Q: What does diffusion Monte Carlo on cohesion (with LDA's fixed nodes, against r²SCAN+rVV10) give for monoclinic As2Se2S [P2_1/m]?
A: The change in cohesive energy on going from DFT to diffusion QMC is -0.26 eV per atom.